First-principles data

Compound	Space group	System	Theory	Remark	Result
hexagonal Ti	P63/mmc	Al_Ti at an edge ⟨a⟩ dislocation with a prismatic glide plane, b = 1/3⟨11-20⟩, ξ ∥ [0001], gliding on (1-100), periodic images of the defect 9.2 Å apart along the line	GGA-PBEsol	the same calculation in r2SCAN missed its lab check in other metals	binding energy to the dislocation (positive if they attract) 0.06 eV
clean RuAl(110) slab	-	Cl atom (in Cl4Ta; bonded to Ta, and to 2 Ru of the surface) of reacted TaCl5 (split into Cl4Ta (on Al and Ru) and Cl (on Al and Ru)), surface coverage 1.00 nm⁻²	PBEsol ΔSCF on r2SCAN+rVV10 geometries	not checked against measurements; other products may be lower	core-level Cl 2p3/2 binding-energy shift (relative to Cl bonded to Ta in gaseous TaCl5, the mean over its unlike such atoms, after adding the adsorbate-free surface's work function) -2.33 eV
α-cristobalite SiO2(101) with 4.9 single silanols per nm², after replacing 0.6 OH per nm² by F	-	reaction OH(surface) + 1/2 F2(g) → F(surface) + 1/2 O2(g) + 1/2 H2(g), simulation cell with a 1.63 nm² cross-section parallel to the surface	rev-vdW-DF2//r2SCAN+rVV10	not checked against measurements	mean reaction energy (from zero up to this coverage) -0.60 eV
F⁻-induced Si–N bond scission in the SiCN model cluster Si(CH3)2(NH2)-NHSiH3 in water	-	3 additional explicit water molecules, 1 M etchant, associative mechanism	r2SCAN-D4/SMD//B3LYP-D4	this method missed its lab check	Gibbs energy of the reactant complex relative to the separated reactants (25 °C) 17.5 kJ/mol; Gibbs energy of the first transition state relative to the separated reactants (Si-F forms, 25 °C) 82.3 kJ/mol; Gibbs energy of the intermediate relative to the separated reactants (adduct, 25 °C) 73.7 kJ/mol; Gibbs energy of the second transition state relative to the separated reactants (Si-N breaks and H transfer, 25 °C) 84.2 kJ/mol; Gibbs energy of the product complex relative to the separated reactants (25 °C) 45.9 kJ/mol
isolated system of one neutral potassium atom and one neutral krypton atom	-	lowest electronic state located, positive if the negative end points away from Kr	scalar-relativistic r2SCAN	-	dipole moment (0.6 Å apart) -0.18 D; dipole moment (0.7 Å apart) -0.62 D; dipole moment (0.8 Å apart) -0.48 D; dipole moment (0.9 Å apart) -0.35 D; dipole moment (1 Å apart) 0.30 D; dipole moment (1.1 Å apart) 0.25 D
gaseous ZnMe(O2CH)	-	name: (formato)(methyl)zinc	PBE0-D3(BJ)//ωB97X-D3(BJ)	not checked against measurements	vertical ionization energy 10.29 eV; adiabatic ionization energy 9.72 eV; adiabatic electron affinity 0.14 eV; anion vertical detachment energy 1.21 eV
the aqueous cleavage of the Si-N bond of SiF3-NH2 (a cluster model of silicon nitride) by F⁻	-	3 further explicit waters, etchant at 1 mol/L, associative path	ωB97M-V/C-PCM//B3LYP-D4	this method missed its lab check; in ωB97M-V/SMD it lies below a neighboring minimum, so is no barrier from that side	Gibbs energy of the third transition state relative to the separated reactants (2 H transfers, 25 °C) 3.3 kJ/mol
HfO2 in the polar orthorhombic Pca2_1 phase	-	polar-phase (101) in-plane lattice, ε∥ = +2%, this phase in its lowest-energy epitaxial orientation	r²SCAN	not checked against measurements	shortest edge of the pseudocubic cell 5.066 Å; middle edge of the pseudocubic cell 5.130 Å; longest edge of the pseudocubic cell 5.260 Å
amorphous InGaZnO_x (In/Ga/Zn molar ratio 1/1/2)	-	O atom (bonded to 1 Ga and 3 Zn at 1.88 to 2.15 Å), defect-free quenched configuration #4	LAK on r2SCAN geometries	such values missed their lab check; a learned potential made the glass	quadrupole coupling C_Q of ¹⁷O 2.50 MHz
BCl3 on amorphous Al2O3 with 7.2 OH/nm²	-	adsorbed as the whole molecule, 0.90 per square nanometre	r2SCAN+rVV10	one small patch, and a learned potential made the glass; the surface is metastable, as it has a lower form; a bond of the surface opens	net Bader charge on the adsorbate -0.03 e; vacuum level shift on adsorption 0.83 eV
CCH2OH/Ru(0001)	-	-	rev-vdW-DF2	-	shortest bond from adsorbate C to surface Ru 1.99 Å; shortest bond from adsorbate O to surface Ru 2.39 Å; C-C bond length within the adsorbate 1.50 Å; C-H bond length within the adsorbate 1.10 Å; C-O bond length within the adsorbate 1.47 Å; O-H bond length within the adsorbate 0.98 Å
gaseous SnI2⁺	-	doublet, rearranged, cation of: tin diiodide	ωB97X-D3(BJ)	-	shortest Sn-I distance 2.723 Å; I-Sn-I angle 71 degrees
wurtzite CdS	P63mc	magnesium substitutional on cadmium, under the most favourable growth conditions for the dopant, Δμ_Mg = -1.83 eV and Δμ_Cd = 0 eV relative to the elemental phases	r2SCAN+rVV10 with HSE06 band edges	not checked against measurements	formation energy with Fermi level at valence band top (charge +2) 0.88 eV; formation energy with Fermi level at valence band top (charge 0) 0.12 eV; formation energy with Fermi level in mid gap 0.12 eV
W-O bond breaking by H2SO4(aq) in WO3 modeled as a WO2(OH)-OWO2OH cluster	-	etchant conc. 1 M, its parts pre-associated, 3 added explicit waters, alternate to the lowest path located, metal takes up the entering group first	ωB97M-V/SMD//B3LYP-D4	this method missed its lab check; rough, as a constrained structure stands in for a saddle; the metal has fewer neighbors than in many solids, so may react far more easily than its film; the metal may hold too few waters; ωB97M-V's barriers on metals are below measured ones; forms with a further bridge, which can be much lower, were left out	Gibbs energy barrier at 25 °C (largest rise from the reactants or any minimum reached first) 57.9 kJ/mol
O-site N in amorphous In-Zn mixed oxide ([In]:[Zn] = 2:1)	-	O site originally coordinated by three In at 2.11, 2.14 and 2.16 Å and one Zn at 2.39 Å	DD-PBE0	a learned potential made the glass; not checked against measurements, and a related check on crystals missed; one site in one model	transition level below conduction band (+1/-1) 0.31 eV; transition level above valence band (+1/-1) 2.28 eV
the reaction Al(acac)I* → Al(acac)* + I* on Al/Rh-terminated RhAl(110)	-	acac: acetylacetonate	RPBE//rev-vdW-DF2	a pose with a barely broken bond is lower; an earlier saddle may be higher; the top lies below the separated reactants or products	activation barrier from the adsorbed reactant -0.21 eV
OOH(a) → OH(a) + O(a) on the Cu(111) facet	-	-	harmonic transition-state theory on rev-vdW-DF2	this method missed its lab check on barriers	log10 of the forward rate constant in s⁻¹ (200 °C) 12.9; log10 of the forward rate constant in s⁻¹ (300 °C) 12.9; log10 of the forward rate constant in s⁻¹ (400 °C) 12.9; log10 of the backward rate constant in s⁻¹ (300 °C, per site at unit coverages) -9.2
amorphous gallium zinc oxide with an atomic Ga:Zn ratio of 1:2	-	O atom (bonded to 4 Zn; 3.11 Å from the defect) at an O vacancy (charge +2; the missing O was bonded to 4 Zn; nearest metals Zn at 2.1 Å, Zn at 2.4 Å, Zn at 2.5 Å, Zn at 2.9 Å and Ga at 3.0 Å)	r²SCAN	not checked against measurements; a learned potential made the glass; includes a lasting rearrangement of the glass; without the cell's charged background, about 0.2 eV higher per unit of positive charge; with the core hole its sign may differ	initial-state O 1s binding-energy shift (relative to its element's mean in the defect-free film) 0.36 eV; initial-state O 1s binding-energy shift (relative to the same atom without the defect) 0.26 eV
an adlayer of NH2 on Si-terminated C54-TiSi2(111)	-	1.36 nm² cell	RPBE//rev-vdW-DF2	not checked against measurements	mean formation energy per adsorbate (0.7 per nm², against NH3(g) and H2(g)) -0.32 eV
the gas-phase dissociative electron attachment e⁻ + GeHF2 → GeF2⁻ + H	-	-	PBE0-D3(BJ)//ωB97X-D3(BJ)	not checked against measurements	thermochemical threshold energy at 0 K 0.21 eV
zinc- and hafnium-codoped wurtzite AlN, with 16.7% and 16.7% of cation sites occupied, respectively	-	(0001) film, εxx = εyy = +3%, single SQS cell (Al32Zn8Hf8N48)	r2SCAN+rVV10	-	volume per cation site 23.24 Å³; c/a ratio 1.480; mean internal parameter u 0.4009; mean in-plane stress (positive if tensile) 9.3 GPa
SiClOC(CH3)(CHC(CH3)(O)) adsorbed on Sc/Si-terminated ScSi(010) (axes c < a < b)	-	-	rev-vdW-DF2	the program warned about an electronic state	shortest bond from adsorbate C to surface Sc 2.44 Å; shortest bond from adsorbate O to surface Sc 2.01 Å; shortest bond from adsorbate Si to surface Si 2.49 Å; shortest bond from adsorbate Si to surface Sc 2.60 Å; shortest bond from adsorbate Cl to surface Sc 2.59 Å; longest C-C bond length within the adsorbate 1.52 Å
reaction CN* → C* + N* on Ir(111) precovered with 7.8 CH per nm²	-	1.03 nm² of surface per periodic cell	harmonic transition-state theory on r2SCAN+rVV10//rev-vdW-DF2	the same calculation in rev-vdW-DF2 missed its lab check on clean surfaces' barriers; the barrier may be too high, as the path starts above the reactants' lowest state	log10 of the forward rate constant in s⁻¹ (200 °C) -21.0; log10 of the forward rate constant in s⁻¹ (300 °C) -15.3; log10 of the forward rate constant in s⁻¹ (400 °C) -11.2; log10 of the backward rate constant in s⁻¹ (300 °C, per site at unit coverages) -4.5
gas-phase reaction Si(CH3)3(OCH(CH2N(CH3)2)(CH3)) → Si(CH3)3(OCHCH3) + CH3N(CH2)CH3	-	-	a collision-limit estimate on r2SCAN-D4//PBE0-D3(BJ) with Lindemann falloff	not checked against measurements	log10 of an upper bound on the rate constant in s⁻¹ (300 °C, in 100 Pa of N2) -4.2
process e⁻ + AlCl(AsH3) → AlCl⁻ + AsH3 (DEA, gas phase)	-	-	r2SCAN-D4//ωB97X-D3(BJ)	not checked against measurements	thermochemical threshold energy at 0 K -0.23 eV
amorphous InGaZnO_x (In/Ga/Zn molar ratio 1/3/2)	-	O atom (bonded to 1 In, 1 Ga and 1 Zn; 3.59 Å from the defect) at interstitial H (charge -1; as a hydroxyl; nearest metals Ga at 2.4 Å, Ga at 2.5 Å, Ga at 2.5 Å, Ga at 2.7 Å and In at 3.3 Å)	r²SCAN	such values missed their lab check; a learned potential made the glass; it may ionize in a larger cell; metals trap two of the electrons, and in HSE06 such forms are almost never as stable as charge +1	quadrupole coupling C_Q of ¹⁷O -4.38 MHz; field-gradient asymmetry η 0.65
near-interface dangling-bond defect on a Si atom bonded to three O atoms, in SiO2 on (001) silicon (model 2)	-	2.6 Å into the amorphous SiO2 from interface 1, total charge 0, reaction: Si• + HF → Si-F + H	RPBE	one path at one site in one model; the released atom ends up bonded, not free; the reactants have a lower arrangement; not checked against measurements	forward barrier 0.15 eV
As dangling bond (backed by two Ga and one As) near the interface of Al2O3 on As-terminated GaAs(001)	-	1.2 Å into the GaAs from interface 2, the lower As-terminated (001) face of GaAs against Al2O3, Fermi level at the VBM of GaAs, against H2 molecules	r²SCAN	one site in one model; not checked against measurements	formation energy from the H-passivated site (charge -1) -0.08 eV
oxygen-deficient antipolar Pbca Hf0.5Zr0.5O2 with cation fractions of 6.25% Y and 3.12% Ge compensated by vacancies at 1.56% of the oxygen positions	-	σ = 0, single SQS configuration, Zr15Hf14Y2GeO63	DFT-LDA	not checked against measurements	shortest edge of the pseudocubic cell 4.990 Å; middle edge of the pseudocubic cell 5.017 Å; longest edge of the pseudocubic cell 5.198 Å
gas-phase reaction VO(OtBu)3 → VO(OH)(OtBu)2 + Me2C=CH2	-	-	ωB97M-V//PBE0-D3(BJ)	not checked against measurements	activation enthalpy at 298 K (one step) 217.7 kJ/mol; Gibbs energy of activation at 298 K and 1 bar (one step) 212 kJ/mol; Gibbs energy of activation at 500 K and 1 bar (one step) 208 kJ/mol; Gibbs energy of activation at 700 K and 1 bar (one step) 204 kJ/mol
uncovered Cu(111) compared with hydroxyl-covered monoclinic ZrO2(-111), bridging OH density 4.5 nm⁻²	-	initial uptake of (cyclopentadienyl)trimethoxohafnium with no inhibitor, partial pressure of the precursor: 10 Pa	transition-state theory on optB88-vdW//r2SCAN+rVV10 (no better than guessing on published processes)	r2SCAN+rVV10 missed its lab check on sticking probabilities; first steps on ideal surfaces, not a film's selectivity; the limits are for a further step that takes 1 s or no time; this approach missed its lab check on selectivity; uptake on ZrO2 may be too high	lower limit of log10 of the uptake rate on Cu(111) over that on ZrO2 (150 °C) -6.0; lower limit of log10 of the uptake rate on Cu(111) over that on ZrO2 (250 °C) -8.6; lower limit of log10 of the uptake rate on Cu(111) over that on ZrO2 (350 °C) -10.5; upper limit of log10 of the uptake rate on Cu(111) over that on ZrO2 (150 °C) -4.4; upper limit of log10 of the uptake rate on Cu(111) over that on ZrO2 (250 °C) -5.1; upper limit of log10 of the uptake rate on Cu(111) over that on ZrO2 (350 °C) -5.5
a-In2O3	-	O atom (bonded to 3 In; 3.18 Å from the defect) at an O vacancy holding two H (charge +2; as one H on metal and a hydroxyl; the missing O was bonded to 4 In; nearest metals In at 1.9 Å, In at 2.2 Å, In at 2.3 Å, In at 2.5 Å and In at 3.7 Å)	HSE06 on r2SCAN geometries	such values missed their lab check; a learned potential made the glass	quadrupole coupling C_Q of ¹⁷O 5.29 MHz